When SrAg2Zn2 in #129 is calculated with DFT-r2SCAN, the DOS at E_F is 0.47 per eV per atom.

When SbAsTe3 in C2/m is calculated with r2SCAN + SOC, the spin splitting of the valence band is 0.00 meV, the valence-band linear Rashba/Dresselhaus spin-splitting coefficient is 0.00 eV Å, the energy separation of the spin-split conduction bands is 0.00 meV and the spin-splitting strength α in the conduction band is 0.00 eV Å.

We ran r2SCAN+U shifted to the HSE06 gap on Zn3Mn3O8 in #12 and found that its calculated onset energy in excess of the band gap E_g is 0.43 eV, its direct optical absorption onset E_onset at 10 μm⁻¹ is 2.47 eV, its α at 589 nm (direct transitions only) is 4.1 per μm and its ideal solar cell efficiency η (thickness L = 0.5 μm, direct absorption) is 18.0 %.

We ran DFT-r2SCAN on Sc6Pd5Sn in #65 and found that its unscreened intraband plasma energy is 4.17 eV, its lowest of the three principal unscreened plasma energies is 3.89 eV, its lowest bulk plasmon energy is 12.25 eV, its negative of the ratio of the real to the imaginary part of the permittivity at 633 nm is 0.44, its solar absorptance α_s (opaque) is 42 % and its light transmittance τ_v of a 10 nm layer is 53 %.

We ran DFT-r2SCAN on Sr2RhPtAl4 in #38 and found that its ΔE_f is -0.79 eV per atom.

We ran DFT-r2SCAN on Eu3Zn2Sb3O14 in #166 and found that its conduction-band density-of-states effective mass is 5.7 m_0, its 300 K effective density of conduction-band states N_C is 3.4e+20 per cm³, its energy difference from the first conduction band to the next with the same spin is 0.02 eV, its exchange splitting between the conduction band minima of the two spin channels is 2.33 eV, its hole effective mass is 3.8 m_0 and its m_dh* is 3.6 m_0.

We ran DFT-r2SCAN on ZrTaSi2As2 in P4mm and found that its spectral position of the reflectivity minimum is 660 nm and its reflectivity at the dip wavelength is 42 %.

We ran DFT-r2SCAN on SrRhPdGe2 in #129 and found that its ħω_p is 4.44 eV, its Fermi-surface rms average of v_F is 6.42 ×10⁵ m/s, its ρλ is 16.7 ×10⁻¹⁶ Ω m², its smallest principal plasma frequency is 3.22 eV, its maximum Drude plasma frequency is 4.94 eV and its best-axis ρλ is 13.2 ×10⁻¹⁶ Ω m².

When Rb3BaBi(P2O7)2 in #4 is calculated with DFT-r2SCAN, the energy above the convex hull is 0.0 meV per atom, the E_coh per atom is 5.10 eV per atom, the ρ_calc is 4.08 g/cc and the formation energy with SOC is -2.471 eV per atom.

We ran DFT-r2SCAN on Zr6As2N in #12 and found that its C11 is 202 GPa, its C12 is 101 GPa, its C13 is 97.4 GPa, its C22 is 232 GPa, its C23 is 109 GPa and its C33 is 225 GPa.

When Zn6Ga2Al in #12 is calculated with DFT-r2SCAN, the absolute value of the nuclear quadrupole coupling constant of aluminum is 5.33 MHz and the highest nuclear quadrupole resonance frequency of aluminum is 1.58 MHz.

When CsKPH in P3m1 is calculated with r2SCAN+rVV10 shifted to the HSE06 gap, the calculated onset energy in excess of the band gap E_g is 0.37 eV, the direct optical absorption onset E_onset at 10 μm⁻¹ is 2.83 eV, the α at 589 nm (direct transitions only) is 0.00 per μm and the ideal solar cell efficiency η (thickness L = 0.5 μm, direct absorption) is 12.2 %.